an isolated HfO2(111) slab of 5 cation planes built from the cubic P-43m phase (with 4 H2O taken up on each face per 44 Å² cell) was studied in r2SCAN+rVV10 (remark: not checked against measurements; the film left that phase as it relaxed, and what it became depends on the search; some molecules are loosely bound and turn easily; sensitive to the arrangement of H), where its CN_eff (cation layer 1 from the higher-E_vac side) equals 6.2, its CN_eff (cation layer 2 from the higher-E_vac side) equals 6.1, its CN_eff (cation layer 3 from the higher-E_vac side) equals 6.1, its CN_eff (cation layer 4 from the higher-E_vac side) equals 6.1 and its CN_eff (cation layer 5 from the higher-E_vac side) equals 6.1.